Computed values

Q: What does RPBE give for AuIn₂Sn₂ (Aea2) (+4.5% isotropic strain within the (001) plane)?
A: The density of states N(E) averaged over approximately EF ± 0.2 eV is 0.379 states/eV per atom.

Task: estimate the DFT-PBEsol result for inverse perovskite Ti₃InC.
Answer: density of states N(E) averaged over approximately EF ± 0.2 eV 0.672 states/eV per atom, unscreened plasma energy averaged over polarisation directions 2.833 eV and bulk resistivity × MFP, directional mean 16.06 10⁻¹⁶ Ω m²

Q: What does DFT-PBEsol give for ScLaBiFeO₆ (R3) (remark: doubtful)?
A: The hole effective mass mh* harmonically averaged over directions is 5.411 m₀.

Task: estimate the AM05 result for CrMoN2 (P-3m1).
Answer: heat of formation -0.76 eV atom⁻¹

Q: What does PET-OMAD-S (machine-learned potential) give for Mo₂Si₅C₇ (R3m)?
A: The Hill shear modulus is 102.5 GPa, the Young's modulus E in the Hill approximation is 265.6 GPa, the second-order elastic constant C11 is 375.0 GPa, the second-order elastic constant C12 is 125.8 GPa, the second-order elastic constant C13 is 120.4 GPa and the second-order elastic constant C33 is 479.4 GPa.

Q: What does DFT (r2SCAN) give for LaYTaNbO₈ (P2)?
A: The avg. NN distance at the Y site (8 neighbors) is 2.404 Å.

Task: estimate the DFT-PBEsol result for Pt₂NiAg₂Cu₇ (Pmmm) (at 4 GPa).
Answer: a-axis lattice constant 3.586 Å, length of lattice vector b 3.769 Å, unit cell dimension c 11.13 Å, volumetric mass density 12.25 g cm⁻³, nearest-neighbor distance averaged over all atoms 2.542 Å and minimum distance from Ag to its nearest neighbors 2.557 Å

Q: What does MACE-MPA-0 (machine-learned potential) give for NiAs-type NiBi (remark: without LO-TO splitting)?
A: The ω_max(Γ) is 184 1/cm.